Simulation summary

Q: What does HISS give for an N vacancy near the interface, SiO2 on Si3N4 (3-coordinated site (all Si) in amorphous Si3N4, 6.2 Å away from interface 2) (remark: one site in one model; the glass itself may hold the carrier; not converged with the cell's size; the same calculation in HSE06 missed its lab check)?
A: The Fermi level above the amorphous Si3N4 VBM at which charge states -3 and -4 have equal formation energy is 5.10 eV.